Calculated properties

Compound, Symmetry, Case, Method, Remark, Result
ordered AlP₀.₇₅As₀.₂₅, P4̄m2, "neutral P vacancy (site 2 of 2), biaxial ε_∥ = +1.5% on (001), 32 atoms/cell", DFT (PBE), doubtful, total spin moment per cell 0.997 μ_B
Ti₂CN, R3̄m, "neutral N-on-C antisite, 28-site supercell", DFT (PBEsol), -, average displacement of first-nearest-neighbor atoms away from the defect site 0.005 angstrom; largest displacement of a host atom 0.009 angstrom
AlSb, F-43m, "neutral Sb vacancy, 32-atom cell", DFT (PBEsol), doubtful, total spin moment per cell 0.332 μ_B; maximum atom-resolved spin moment 0.014 μ_B
Bi2Te3, -, "neutral Te vacancy (3-fold site) in a sheet, 35-atom cell", DFT (PBE), -, ionization potential (IP) 4.9 eV
orthorhombic lanthanum dititanate, Cmc2₁, "Sc on the Ti site (5-fold site), 1 of 8 replaced", DFT (PBEsol), -, cell length a 3.911 angstrom; b 25.85 angstrom; unit cell dimension c 5.520 angstrom; mean distance between the dopant and its 5 nearest neighbours 2.041 angstrom; relative change in mean atomic volume 1.981 %
CoCuAl₂ (110) surface, P4/mmm, d_slab = 6.1 Å, DFT (PBE), doubtful, total magnetic moment per atom 0.1 μB/atom
MgZnSi₂O₆, R3, -, DFT (PBE), -, volume per atom 9 Å3/atom
ScAl₃O₆, Cm, -, DFT (PBEsol), -, theoretical max. energy gap near E_F 4.238 eV; theoretical electronic gap between occupied and empty levels 4.238 eV